According to scalar-relativistic r2SCAN, a pair of neutral Al and Si atoms in vacuum (energies in the center-of-mass system, collision at zero impact parameter, lowest state found) (remark: not checked against measurements) has a distance of closest approach at 1 eV of 1.753 Å, a distance of closest approach at 3 eV of 1.645 Å, a distance of closest approach at 10 eV of 1.430 Å, a distance of closest approach at 30 eV of 1.139 Å, a distance of closest approach at 100 eV of 0.821 Å and a distance of closest approach at 300 eV of 0.599 Å.
At the scalar-relativistic r2SCAN level, a pair of neutral Na and Hf atoms in vacuum (energies in the center-of-mass system, collision at zero impact parameter, lowest state found) (remark: not checked against measurements) shows a distance of closest approach at 300 eV of 0.734 Å, a distance of closest approach at 1000 eV of 0.522 Å and a distance of closest approach at 3000 eV of 0.3586 Å.
According to scalar-relativistic PBE0, an isolated pair of neutral Na and Se atoms (lowest electronic state found, head-on collision, by centre-of-mass energy) (remark: not checked against measurements) has a distance of closest approach at 1 eV of 1.841 Å, a distance of closest approach at 3 eV of 1.707 Å, a distance of closest approach at 10 eV of 1.459 Å, a distance of closest approach at 30 eV of 1.170 Å, a distance of closest approach at 100 eV of 0.890 Å and a distance of closest approach at 300 eV of 0.676 Å.
According to scalar-relativistic MP2, a pair of neutral H and Mg atoms in vacuum (energies in the center-of-mass system, collision at zero impact parameter, lowest state found) (remark: not checked against measurements) has a distance of closest approach at 1 eV of 1.205 Å, a distance of closest approach at 3 eV of 1.083 Å, a distance of closest approach at 10 eV of 0.862 Å, a distance of closest approach at 30 eV of 0.594 Å, a distance of closest approach at 100 eV of 0.3437 Å and a distance of closest approach at 300 eV of 0.2044 Å.
According to scalar-relativistic LDA, a pair of neutral Mn and Ni atoms in vacuum (energies in the center-of-mass system, collision at zero impact parameter, lowest state found) (remark: not checked against measurements) has a distance of closest approach at 1000 eV of 0.518 Å and a distance of closest approach at 3000 eV of 0.3642 Å.
According to scalar-relativistic PBE0, a pair of neutral Rb and Sb atoms in vacuum (energies in the center-of-mass system, collision at zero impact parameter, lowest state found) (remark: not checked against measurements) has a distance of closest approach at 1 eV of 2.463 Å, a distance of closest approach at 3 eV of 2.196 Å, a distance of closest approach at 10 eV of 1.856 Å, a distance of closest approach at 30 eV of 1.552 Å, a distance of closest approach at 100 eV of 1.222 Å and a distance of closest approach at 300 eV of 0.943 Å.
According to scalar-relativistic r2SCAN, a pair of neutral Re and Hg atoms in vacuum (energies in the center-of-mass system, collision at zero impact parameter, lowest state found) (remark: not checked against measurements; lacks spin-orbit coupling, which matters here) has a distance of closest approach at 1 eV of 2.325 Å, a distance of closest approach at 3 eV of 2.118 Å, a distance of closest approach at 10 eV of 1.847 Å, a distance of closest approach at 30 eV of 1.572 Å and a distance of closest approach at 100 eV of 1.272 Å.
At the scalar-relativistic LDA level, an isolated system of two neutral aluminum atoms (energies in the center-of-mass system, collision at zero impact parameter, lowest state found) (remark: not checked against measurements) shows a distance of closest approach at 1 eV of 1.814 Å, a distance of closest approach at 3 eV of 1.690 Å, a distance of closest approach at 10 eV of 1.443 Å, a distance of closest approach at 30 eV of 1.121 Å, a distance of closest approach at 100 eV of 0.808 Å and a distance of closest approach at 300 eV of 0.592 Å.
According to scalar-relativistic LDA, a pair of neutral Ca and Sb atoms in vacuum (energies in the center-of-mass system, collision at zero impact parameter, lowest state found) (remark: not checked against measurements) has a distance of closest approach at 1 eV of 2.084 Å, a distance of closest approach at 3 eV of 1.946 Å, a distance of closest approach at 10 eV of 1.707 Å, a distance of closest approach at 30 eV of 1.439 Å, a distance of closest approach at 100 eV of 1.133 Å and a distance of closest approach at 300 eV of 0.851 Å.
According to scalar-relativistic MP2, a pair of neutral Si and Y atoms in vacuum (energies in the center-of-mass system, collision at zero impact parameter, lowest state found) (remark: not checked against measurements) has a distance of closest approach at 1 eV of 1.885 Å, a distance of closest approach at 30 eV of 1.313 Å, a distance of closest approach at 100 eV of 1.031 Å, a distance of closest approach at 300 eV of 0.753 Å, a distance of closest approach at 1000 eV of 0.516 Å and a distance of closest approach at 3000 eV of 0.3405 Å.
According to scalar-relativistic PBE0, a pair of neutral He and Fe atoms in vacuum (energies in the center-of-mass system, collision at zero impact parameter, lowest state found) (remark: not checked against measurements) has a distance of closest approach at 1000 eV of 0.219 Å and a distance of closest approach at 3000 eV of 0.1178 Å.
According to scalar-relativistic LDA, a pair of neutral Be and Ge atoms in vacuum (energies in the center-of-mass system, collision at zero impact parameter, lowest state found) (remark: not checked against measurements) has a distance of closest approach at 1 eV of 1.563 Å, a distance of closest approach at 3 eV of 1.461 Å, a distance of closest approach at 10 eV of 1.239 Å, a distance of closest approach at 30 eV of 0.962 Å, a distance of closest approach at 100 eV of 0.694 Å and a distance of closest approach at 300 eV of 0.4966 Å.